When Ga5AlAs6 in P3m1 (on the lattice of Ga5AlP6) is calculated with PBE, the mean distance to the nearest neighbour is 2.383 Å and the mean distance from the As site to its 4 nearest neighbours is 2.384 Å.
We ran SevenNet-l3i5 (machine-learned potential) on In2O2Te in I4/mmm, #139 and found that its bulk modulus is 73 GPa.
We ran PET-MAD-S 1.6 (machine-learned potential) on Zr2Al3C4 in P63/mmc (+1.5% shear strain between [0001] and [11-20]) and found that its energy relative to the unstrained cell is 1.376 meV/atom and its shear stress is 2.431 GPa.
We ran SCAN on L10 PdAu in P4/mmm (remark: doubtful: it includes the strain energy of another functional's geometry) and found that its energy relative to the P4/nmm order is -42.40 meV/atom.
We ran r2SCAN on ordered PbS0.5Te0.5 in Pmm2, #25 ((100) in-plane biaxial strain of -3%) and found that its lattice constant a is 4.525 Å, its lattice constant b is 6.094 Å, its lattice constant c is 4.470 Å, its density is 7.735 g/cm³, its mean distance to the nearest neighbour is 2.967 Å and its shortest distance from S to its first shell of neighbours is 2.857 Å.
We ran MACE-MPA-0 (machine-learned potential) on ordered Co2Hf0.5Zr0.5Si2 in C2/m, #12 (under uniaxial strain of +3% in the [100] direction) and found that its volume is 13.7 Å³/atom.
When Sn3AlN in Pm-3m, #221 is calculated with optB88-vdW, the density of states within about 0.2 eV of the Fermi level is 0.494 states/eV per atom.
We ran PBE on inverse perovskite strontium lithium hydride and found that its shear modulus (Hill average) is 46.96 GPa, its Young's modulus (Hill average) is 102.8 GPa, its elastic constant C11 is 108.3 GPa, its elastic constant C12 is 9.29 GPa and its elastic constant C44 is 45.34 GPa.
We ran LDA on sulvanite-type copper tantalum telluride and found that its mean electron mass is 0.93 m_e.
When Al3NSb2 in P3m1, #156 is calculated with revPBE (remark: doubtful: it includes the strain energy of another functional's geometry), the energy of formation is 0.04 eV/atom.
We ran PBE on SnPSe3 in P21/c, #14 and found that its hole mass (harmonic mean over directions) is 0.826 m_e.
When Pb2ZnH6 in I4/mmm is calculated with PBEsol, the density is 8.011 g/cm³, the mean distance to the nearest neighbour is 2.033 Å, the lattice constant a is 3.558 Å and the lattice constant c is 15.91 Å.